Computed values

At the r2SCAN level, V_O near the interface of m-HfO2 (001) over amorphous SiO2 (6.2 Å from interface 1 on the amorphous SiO2 side) (remark: one site in one model; shallow levels aren't counted; includes a wider rearrangement of the stack) shows a favored charge state at EF = EV of monoclinic HfO2 of 2 e.